rock-salt YP in Fm-3m
functional: PBE
shear modulus (VRH average): 58.93 GPa
modulus of elasticity (Hill average): 143.8 GPa
second-order elastic constant C11: 199.8 GPa
second-order elastic constant C12: 28.58 GPa
second-order elastic constant C44: 45.72 GPa
Poisson's ratio (Hill): 0.220

scandium aluminum indium nitride (Sc2AlInN4) in Cm
functional: SevenNet-l3i5 (machine-learned potential)
shear modulus (VRH average): 102.9 GPa
modulus of elasticity (Hill average): 263.5 GPa
highest phonon frequency at q = 0 for the cell used in the calculation: 624.2 cm⁻¹
excess enthalpy over a mechanical mixture of C2/m ScInN2 and C2/m ScAlN2: 23.50 meV/atom

scandium indium gallium oxide (ScInGa2O6) in R3
functional: MACE-MPA-0 (machine-learned potential)
shear modulus (VRH average): 72.64 GPa
modulus of elasticity (Hill average): 191.6 GPa
second-order elastic constant C11: 295.3 GPa
second-order elastic constant C12: 144.6 GPa
second-order elastic constant C13: 109.4 GPa
second-order elastic constant C33: 273.1 GPa

Ni5AgIn6 intermetallic in Pmmm
functional: MACE-MPA-0 (machine-learned potential)
shear modulus (VRH average): 40.93 GPa
modulus of elasticity (Hill average): 106.0 GPa
Poisson's ratio (Hill): 0.295

Mg2Hg2Se3S in Fmm2
functional: PET-OMat-S+D3(BJ) (machine-learned potential)
shear modulus (VRH average): 13.79 GPa
modulus of elasticity (Hill average): 37.90 GPa
highest phonon frequency at q = 0 for the cell used in the calculation: 342.2 cm⁻¹
excess enthalpy over a mechanical mixture of P-4m2 MgHgS2 and P-4m2 MgHgSe2: 2.220 meV/atom
Poisson's ratio (Hill): 0.375
longitudinal sound velocity v_l (polycrystalline): 3.506 km/s

zinc-blende cadmium(II) selenide
functional: PBE+D3
shear modulus (VRH average): 13.90 GPa
modulus of elasticity (Hill average): 38.18 GPa
second-order elastic constant C11: 60.47 GPa
second-order elastic constant C12: 45.27 GPa
second-order elastic constant C44: 20.81 GPa
Poisson's ratio (Hill): 0.374
experiment: CdSe (F-43m): Young's modulus 53 GPa (film, on GaSb (211)B substrate, nanoindentation); CdSe (P63mc): shear modulus 15.3 GPa, Poisson's ratio 0.37

tantalum niobium nitride (Ta2NbN3) in P-62c
functional: PET-MAD-S 1.6 (machine-learned potential)
shear modulus (VRH average): 169.4 GPa
modulus of elasticity (Hill average): 420.4 GPa
second-order elastic constant C11: 475.5 GPa
second-order elastic constant C12: 207.8 GPa
second-order elastic constant C13: 117.1 GPa
second-order elastic constant C33: 602.6 GPa

MgCd4HgSe3S3 in Cm
functional: SevenNet-0 (machine-learned potential)
shear modulus (VRH average): 14.41 GPa
modulus of elasticity (Hill average): 39.19 GPa
highest phonon frequency at q = 0 for the cell used in the calculation: 288.2 cm⁻¹
excess enthalpy over a mechanical mixture of Cm MgCd4HgSe6 and Cm MgCd4HgS6: 7.724 meV/atom
Poisson's ratio (Hill): 0.360
longitudinal sound velocity v_l (polycrystalline): 3.620 km/s